Calculated properties

formula & space group & system & theory & result \\
\hline
Si₂CGe & Fmm2 & -2.4% strain along [001], no Poisson relaxation & MACE-MPA-0 (machine-learned potential) & E_strained − E_unstrained 3.410 meV atom⁻¹; stress along the uniaxial loading direction (positive for tension) -2.936 GPa \\
hexagonal diamond Si & - & -1.5% biaxial strain parallel to (0001) & r2SCAN & E_strained − E_unstrained 7.028 meV atom⁻¹; average in-plane normal stress (+ tensile, − compressive) -3.818 GPa \\
MgSiO3 & C2/m & +2.4% biaxial strain in the (001) plane & PBEsol & E_strained − E_unstrained 9.798 meV atom⁻¹; average in-plane normal stress (+ tensile, − compressive) 6.495 GPa \\
Ga5P3Sb2 & R3m & +2% biaxial strain in the (11-20) plane & PBEsol & E_strained − E_unstrained 7.944 meV atom⁻¹; average in-plane normal stress (+ tensile, − compressive) 2.720 GPa \\